Simulation summary

Q: What does r2SCAN on HSE06 geometries give for the complex formed by a missing O atom and an Al-for-Hf substitution in monoclinic HfO₂ (charge 0, spin 1/2, on the O site with 3 Hf at a mean 2.08 Å, about C1 symmetry, nucleus: Hf with 6 O at 2.03 to 2.22 Å, with the most spin) (remark: hardly checked against measurements for such a metal; the orbital term is left out, and may be large; the isotropic part lacks core polarization)?
A: The isotropic ¹⁷⁷Hf hyperfine coupling a is 212 MHz and the axial ¹⁷⁷Hf hyperfine coupling b (A∥ = a + 2b) is 13.1 MHz.

Q: What does r2SCAN-D4//ωB97X-D3(BJ) give for the reactant complex of the gas-phase protolysis MoCl5 + CH3CH(CH3)OH → Mo(CH3CH(CH3)O)Cl4 + HCl (doublet) (remark: not checked against measurements)?
A: The enthalpy at 298 K relative to the separated reactants is -74.2 kJ/mol.

Task: estimate the r2SCAN-D4//ωB97X-D3(BJ) result for the gas-phase dissociative electron attachment e⁻ + SiMe3F → SiMe2F⁻ + CH3 (remark: not checked against measurements).
Answer: thermochemical threshold energy at 0 K 2.79 eV

Task: estimate the B2GP-PLYP-D3(BJ)//ωB97X-D3(BJ) result for the gas-phase dissociative ionization e⁻ + GeF4(thf) → GeF4⁺ + THF + 2 e⁻ (thf: tetrahydrofuran) (remark: not checked against measurements).
Answer: thermochemical threshold energy at 0 K 15.55 eV

Task: estimate the DD-r2SCAN result for a Nb-for-Zr substitution in monoclinic ZrO₂ [P2₁/c, No. 14] (ground-state configuration in each charge state) (remark: the supercell may bias an open shell's anisotropy; not checked against measurements).
Answer: lowest principal value of the elastic dipole (positive if it expands the crystal) (charge -1, Fermi level at the valence band top) -0.7 eV, middle principal value of the elastic dipole (positive if it expands the crystal) (charge -1, Fermi level at the valence band top) 0.7 eV and highest principal value of the elastic dipole (positive if it expands the crystal) (charge -1, Fermi level at the valence band top) 5.7 eV

Q: What does HSE06 (partly with r2SCAN force constants) + T-matrix and Boltzmann transport give for Y on Si's site in diamond cubic Si [Fd-3m] (charge +1, Y relaxed off the site, no free-carrier scattering, 1e20 defects/cm³) (remark: the same calculation in r2SCAN missed its lab check on dopants that give free carriers; rough, as its electronic state depends on the k-points)?
A: The mean phonon-defect scattering rate from the force-constant change alone (1 THz) is 0.39 ns⁻¹, the mean phonon-defect scattering rate from the force-constant change alone (1.5 THz) is 2.2 ns⁻¹, the mean phonon-defect scattering rate from the force-constant change alone (2 THz) is 11 ns⁻¹, the mean phonon-defect scattering rate from the force-constant change alone (3 THz) is 100 ns⁻¹, the mean phonon-defect scattering rate from the force-constant change alone (4 THz) is 210 ns⁻¹ and the mean phonon-defect scattering rate from the force-constant change alone (6 THz) is 150 ns⁻¹.

Q: What does PBE0-D3(BJ) give for the gas-phase reaction Ge2H6 + HF → GeH3F + GeH4 (remark: not checked against measurements; the barrier from the reactants' complex may be much higher)?
A: The activation enthalpy at 298 K (one step, from separated reactants) is 169.9 kJ/mol and the activation entropy at 298 K and 1 bar (one step, from separated reactants) is -116 J/(mol K).

Task: estimate the harmonic transition-state theory on r2SCAN+rVV10//rev-vdW-DF2 result for the reaction cyclo[CH(SiH)CHCHCHCH]* → cyclo[CH(Si)CHCHCHCH]* + H* on Si-terminated tetragonal MoSi2(112) (remark: the same calculation in rev-vdW-DF2 missed its lab check on barriers; the surface itself rearranges; the barrier may be too low, as DFT didn't follow the whole path).
Answer: log10 of the forward rate constant in s⁻¹ (200 °C) 6.2, log10 of the forward rate constant in s⁻¹ (300 °C) 7.6, log10 of the forward rate constant in s⁻¹ (400 °C) 8.6 and log10 of the backward rate constant in s⁻¹ (300 °C, per site at unit coverages) 5.1

Q: What does r2SCAN+rVV10 give for a free-standing (111) film of 2 cation layers cut from polar orthorhombic (Pca21) Hf0.5Zr0.5O2 (polar axis c, Hf and Zr in alternate planes, in-plane lattice relaxed, with areas as cut, bare, faces named by its polarization as cut) (remark: not checked against measurements)?
A: The energy of the crystal that it was cut from relative to the bulk monoclinic (P21/c) phase is 38.7 meV per cation.

Q: What does scalar-relativistic r2SCAN give for an isolated Mg⁰–Ta⁰ atom pair (CM-frame energies, classical scattering off the repulsive wall of the lowest electronic state found) (remark: not checked against measurements)?
A: The momentum-transfer cross section (at 100 eV) is 3.82 Å², the momentum-transfer cross section (at 300 eV) is 2.23 Å², the momentum-transfer cross section (at 1000 eV) is 1.14 Å² and the momentum-transfer cross section (at 3000 eV) is 0.572 Å².

Q: What does PBEsol give for a single Cu adatom on bare AlN(10-10) (remark: the same calculation in r2SCAN+rVV10 missed its lab check on metal adatoms)?
A: The adsorption energy from the free atom (negative if bound) is -2.392 eV.

Q: What does r2SCAN+rVV10 give for a top Cu atom (originally bonded to 4 Cl) carrying 2 NMe3 on CuCl2(001) (1.67 nm² cell) (remark: a lower magnetic state may exist; a state may be metastable)?
A: The Bader charge of the Cu atom is 0.98 e, the total Bader charge of the ligands is 0.37 e, the outward displacement of the Cu atom is 3.63 Å, the length of the Cu atom's shortest bond to the surface is 2.31 Å and the number of the Cu atom's remaining bonds to the surface is 1.

Q: What does ωB97M-V//r2SCAN+rVV10 give for Hf(NEtMe)4 adsorbed on β-Si3N4(0001) with 6.0 OH and 6.0 NH per nm² (coverage 0.67 per nm², reacted: HfC12H33N4 (with H from the surface, on O)) (remark: not checked against measurements; the surface is metastable, as it has a lower form; other products may be lower)?
A: The reactive adsorption energy from the gas (negative if exothermic) is -2.17 eV.

Q: What does PBEsol on HSE06 geometries give for a missing O atom in sinoite (Si₂N₂O) (charge +1, spin 1/2, about Cs symmetry, nucleus: O with 2 Si at 1.62 to 1.63 Å, 3.68 Å from the atom with the most spin, mean of 2 alike) (remark: this charge is never the stable one)?
A: The isotropic ¹⁷O hyperfine coupling a is -3.36 MHz, the axial ¹⁷O hyperfine coupling b (A∥ = a + 2b) is -0.51 MHz, the quadrupole coupling eQVzz/h of ¹⁷O is -5.09 MHz and the net spin on the atom (in its Voronoi cell) is 0.003 electrons.

Q: What does r2SCAN+rVV10 give for (dimethylamino)trimethylsilane adsorbed on H/Co(0001) (θ = 1 ML, fcc hollows) (cell footprint 0.84 nm²)?
A: The change in the cell's dipole moment on adsorption (positive if its positive end points outward) is 0.19 e Å, the change in work function on adsorption is -0.42 eV, the zero-point correction to the adsorption energy is 0.00 eV and the harmonic entropy of adsorption (250 °C, 1 bar) is -165 J/(mol K).

Task: estimate the HSE06-D3(BJ)//r2SCAN+rVV10 with a CCSD(T) cluster correction result for the etch step (*O)SiF3 + HF(g) → *OH + SiF4(g) (HF breaking the last Si-O back bond; once the site has reacted with 2 HF) on SiO₂(101) (α-cristobalite, 4.9 F/nm²) (computational cell spanning 1.63 nm² in the surface plane) (remark: r2SCAN+rVV10 missed its lab check on barriers).
Answer: activation barrier (from the adsorbed state) 1.43 eV, transition-state energy (relative to the separated reactants) 1.11 eV, reverse barrier (from the adsorbed products) 1.53 eV and overall barrier (largest rise from any state to a later one, desorption included) 1.43 eV

Q: What does r2SCAN+rVV10 give for wurtzite ZnO with Ga on 8.33% of the cation sites and compensating vacancies on 4.17% of the cation sites (stress-free, one quasi-random Zn42Ga4O48 cell, single domain) (remark: this method missed its lab check)?
A: The piezoelectric constant d33 is 13.8 pm/V, the piezoelectric constant d31 is -6.7 pm/V, the piezoelectric constant d15 is -14.1 pm/V and the piezoelectric constant d33,f of a clamped film (along c) is 6.83 pm/V.

Q: What does transition-state theory with Eckart tunneling on PBE0-D3(BJ)//ωB97X-D3(BJ) give for the gas-phase reaction Mo(CO)5 + C6H5OH → MoH(OC6H5)(CO)5 (second reactant: a molecular model of a phenolic hydroxyl; surface modeled: an oxidised carbon mask, or a resist) (remark: not checked against measurements)?
A: The log10 of the rate constant in cm³ molecule⁻¹ s⁻¹ (100 °C, high-pressure limit) is -27.4, the log10 of the rate constant in cm³ molecule⁻¹ s⁻¹ (200 °C, high-pressure limit) is -24.8, the log10 of the rate constant in cm³ molecule⁻¹ s⁻¹ (300 °C, high-pressure limit) is -23.1 and the log10 of the rate constant in cm³ molecule⁻¹ s⁻¹ (400 °C, high-pressure limit) is -21.9.

Task: estimate the LDA result for rutile-structured TiO₂ ((100) film strained 25% of the way to the lattice of WO2, space group Pnnm, the ideal rutile cell's axes, single domain at 0 K and fixed strain) (remark: the same calculation in r2SCAN+rVV10 missed its lab check; undoped rutile TiO2 comes out much too soft).
Answer: mean static permittivity 203, static permittivity normal to the film 154, static permittivity along a 154, static permittivity along b 202 and static permittivity along c 252

Task: estimate the PBE0-D3(BJ)//ωB97X-D3(BJ) result for the gas-phase dissociative electron attachment e⁻ + TaEtCl2 → TaCl2⁻ + C2H5 (remark: not checked against measurements; a ground state's spin is unsure).
Answer: thermochemical threshold energy at 0 K 1.47 eV

Q: What does r2SCAN+rVV10 give for Gd-doped polar orthorhombic Hf₀.₅Zr₀.₅O₂ (Pca2₁) with Gd on 12.5% of cation sites and charge-compensating vacancies on 3.12% of O sites (single-domain (001) epitaxial film at -2% in-plane biaxial strain, single Hf₁₄Zr₁₄Gd₄O₆₂ SQS, 1 ∥ long axis, 3 ∥ polarization defined relative to the fluorite phase) (remark: not checked against measurements)?
A: The piezoelectric constant d33,f of a clamped film (along its normal) is -1.08 pm/V.

Q: What does PBE0-D3(BJ)//ωB97X-D3(BJ) give for the gas-phase dissociation HfCp2H → HfCpH + Cp (remark: not checked against measurements; a ground state's spin is unsure; a structure keeps a stray imaginary mode)?
A: The bond dissociation energy at 0 K is 4.86 eV.

Task: estimate the r2SCAN ΔSCF on r2SCAN+rVV10 geometries result for an O atom (bonded to C; one of 3 alike) of intact adsorbed Mo(CO)6 on bare Mo(110) surface (surface coverage 0.89 nm⁻²) (remark: not checked against measurements; partly dissociated, with a bond stretched by over 18%).
Answer: initial-state part of the O 1s shift (relative to O bonded to C in gaseous hexacarbonylmolybdenum, after adding the adsorbate-free surface's work function) -0.35 eV

Task: estimate the HSE06 on r2SCAN+rVV10 geometries result for wurtzite AlN with Mg on 4.17% of the cation sites and Ta on 2.08% of the cation sites (stress-free, one quasi-random Al45Mg2TaN48 cell) (remark: this method missed its lab check).
Answer: calculated band gap (counting any defect levels) 4.35 eV